Computed values

1. CeCrN2(1 1 0) slab [Pnma]: PBEsol work function Φ 3.6 eV
2. Sc2Te3 [Fddd], no spin: r2SCAN ΔHf -1.4 eV/atom
3. Ti2GeSi [P21/m]: r²SCAN+DMFT at 600 K with a fixed double counting, paramagnetic band gap of the paramagnetic state from DMFT 0.0 eV, m*/m_DFT from DMFT 1.16, γ_DMFT per f.u. 2.2 mJ/(mol K²), largest unscreened (instantaneous) local moment along one axis within DMFT 1.62 μ_B, largest long-lived local moment along one axis in paramagnetic DMFT 0.09 μ_B
4. tetragonal NaAlH4: r²SCAN+rVV10 ΔHf -0.2 eV/atom [observed: formation enthalpy -27 kcal/mol (298 K)]
5. Na4Ti5O12 [P-3]: r2SCAN elastic shear modulus 68 GPa, Young's modulus (Y) 178 GPa
6. ScPd5Al2 [I4/mmm]: r2SCAN ΔHf -0.9 eV/atom
7. DyMn6GaGe5 [P-6m2]: r2SCAN mean atomic volume 15 A^3/atom
8. Ge3Te4 [R-3m]: the RPA on the volume (on r²SCAN's orbitals) V_RPA 26.83 A^3/atom
9. Sr4LaO(BO3)3 [Cm]: HSE06 calculated minimum direct band gap 5.72 eV, calculated band gap including spin-orbit coupling 5.72 eV
10. orthorhombic YFeO3 [Pnma]: r²SCAN+U with spin-orbit coupling angle of spin canting 0.55 degrees, net canted moment per magnetic ion 0.047 μ_B
11. LiBeAs [P4/nmm]: a fit to the RPA's screening (on r²SCAN's bands) screening wave vector 1.21 Å⁻¹
12. Nb3Ir [Pm-3n]: r2SCAN density 11.46 g cm⁻³, energy relative to competing phases -115 meV per atom, cohesive energy (E_coh) 7.09 eV/atom, density of states at the Fermi level 0.54 per eV per atom [observed: density 11.52 g/cm³]